Relaxed structures from a DFT study of the aqueous cleavage of the Al-N bond of AlCl2(H2O)-NHAl(OH)2(H2O) (a cluster model of AlN) by HF with H3O⁺; 3 further explicit waters, its parts already together

They can include metastable forms and fragments. Learned potentials proposed many of the starting structures.

The reactants' complex (2 Al, 2 Cl, 1 F, 17 H, 1 N and 8 O atoms, charge +1, singlet), relaxed in B3LYP-D4 in a continuum of water:
31
pbc="F F F"
O 1.388 -1.26 0.216
Al 0.163 0.234 0.358
O -1.312 -1.007 0.559
O 0.337 0.179 2.276
N 0.023 0.368 -1.617
Al -0.936 -0.875 -2.66
O -2.452 -1.022 -1.778
Cl -1.21 -0.207 -4.694
Cl 0.214 -2.728 -2.623
F 3.593 -0.182 0.673
O 1.696 1.411 0.358
O -3.223 1.44 -0.818
O 2.76 -0.136 3.162
O -1.038 1.709 0.539
H 2.365 -0.999 0.339
H -1.909 -1.12 -0.243
H -0.3 -0.345 2.786
H 1.258 0.027 2.681
H -0.344 1.303 -1.831
H 1.318 -1.851 -0.556
H -3.138 -1.646 -2.058
H -1.096 -1.898 0.882
H 3.214 -0.21 2.281
H 1.692 2.164 0.97
H 2.577 0.914 0.482
H -1.243 1.999 1.442
H -3.062 0.568 -1.254
H -3.321 2.079 -1.541
H 2.913 -0.984 3.607
H -1.917 1.671 0.023
H 0.989 0.405 -1.962

The products' complex (2 Al, 2 Cl, 1 F, 17 H, 1 N and 8 O atoms, charge +1, singlet), relaxed in B3LYP-D4 in a continuum of water:
31
pbc="F F F"
O 1.248 -0.867 1.18
Al -0.306 0.151 0.683
O -1.732 1.379 0.202
O -0.456 0.908 2.514
N -0.135 -0.303 -1.267
Al 3.888 0.164 -1.151
O 3.688 -0.436 0.481
Cl 5.912 0.714 -1.645
Cl 3.115 -1.352 -2.491
F 2.884 1.552 -1.331
O 0.929 1.656 0.445
O -3.408 0.501 -1.571
O -3.112 -2.054 -0.77
O -1.442 -1.187 1.086
H 2.212 -0.666 0.914
H -2.213 1.777 0.944
H 0.334 1.283 2.939
H -0.891 0.343 3.173
H -0.14 0.515 -1.884
H 1.148 -1.832 1.176
H 4.176 -0.008 1.199
H -2.428 1.082 -0.478
H -0.9 -0.906 -1.582
H 0.513 2.529 0.365
H 1.665 1.632 -0.216
H -2.5 -1.794 -0.017
H -3.424 -0.466 -1.334
H -4.319 0.814 -1.459
H -3.883 -2.464 -0.351
H -1.154 -1.856 1.72
H 0.731 -0.809 -1.477

An intermediate (2 Al, 2 Cl, 1 F, 17 H, 1 N and 8 O atoms, charge +1, singlet), relaxed in B3LYP-D4 in a continuum of water:
31
pbc="F F F"
O -2.334 1.147 0.772
Al -0.766 0.46 0.363
O -1.236 -1.145 1.358
O -0.357 -0.624 -1.062
N 0.72 0.791 1.551
Al 2.396 -0.071 1.371
O -0.313 1.954 -0.794
Cl 2.224 -2.179 1.79
Cl 3.814 0.86 2.709
F 2.958 0.13 -0.23
O -0.415 -3.17 -0.277
O 0.511 0.094 -3.386
O -3.772 -0.696 2.04
O 2.021 1.907 -2.001
H -2.586 2.017 0.438
H -2.173 -1.175 1.699
H -1.02 -2.024 0.967
H -0.018 -0.356 -1.983
H 0.39 0.596 2.505
H -0.543 2.846 -0.49
H 0.582 2.016 -1.249
H 2.538 2.711 -2.166
H 2.544 1.351 -1.383
H 0.425 -3.619 -0.091
H -0.993 -3.837 -0.681
H -3.911 -0.491 2.977
H 1.013 -0.605 -3.834
H 0.906 1.802 1.542
H -3.455 0.15 1.626
H -0.326 -1.61 -0.96
H 1.176 0.77 -3.123

An intermediate (2 Al, 2 Cl, 1 F, 17 H, 1 N and 8 O atoms, charge +1, singlet), relaxed in B3LYP-D4 in a continuum of water:
31
pbc="F F F"
O -2.19 -1.993 0.273
Al -1.299 -0.229 0.425
O -1.912 0.276 -1.205
O -0.713 1.562 0.911
N 0.397 -0.828 -0.341
Al 1.595 0.285 -1.433
O 0.11 0.65 -2.672
Cl 2.249 -1.487 -2.815
Cl 3.413 -0.012 0.065
F 1.213 1.864 -0.662
O -0.717 -0.862 2.181
O 1.693 -0.019 2.765
O -3.018 0.301 1.301
O 2.75 1.401 -2.635
H -2.454 -2.267 -0.622
H -0.79 0.545 -2.168
H 0.068 1.827 0.336
H -0.444 1.71 1.832
H 0.974 -1.277 0.373
H -1.792 -2.768 0.702
H 0.076 0.056 -3.439
H -2.668 0.875 -1.248
H -3.036 1.052 1.917
H -1.304 -0.72 2.941
H 0.21 -0.573 2.462
H 3.087 2.231 -2.257
H 2.185 -0.562 3.401
H 2.253 -0.002 1.956
H -3.587 -0.389 1.681
H 3.501 0.961 -3.068
H 0.148 -1.606 -0.96

The products' complex (2 Al, 2 Cl, 1 F, 17 H, 1 N and 8 O atoms, charge +1, singlet), relaxed in B3LYP-D4 in a continuum of water:
31
pbc="F F F"
O 0.392 -0.677 1.132
Al -0.704 -0.902 -0.462
O -2.198 -0.792 0.54
O -1.478 0.489 2.708
N -1.658 -1.271 -2.191
Al 2.876 1.886 -0.26
O 2.722 0.176 0.115
Cl 4.843 2.413 -0.967
Cl 2.328 3.118 1.445
F 1.722 2.181 -1.491
O -0.624 0.979 -0.877
O -1.013 2.655 1.124
O 0.991 -1.07 -1.428
O -0.592 -2.874 -0.211
H 1.291 -0.285 0.98
H -1.213 2.022 1.853
H -0.049 -0.209 1.881
H -1.848 0.213 3.559
H -1.04 -1.579 -2.949
H 0.243 -3.249 0.116
H 3.481 -0.309 0.47
H -1.958 -0.02 1.987
H -2.143 -0.439 -2.539
H -0.837 1.614 -0.122
H 0.197 1.34 -1.275
H 1.793 -0.683 -0.966
H -0.099 2.945 1.294
H -3.01 -0.505 0.104
H 1.252 -1.917 -1.822
H -1.297 -3.253 0.342
H -2.371 -2 -2.091
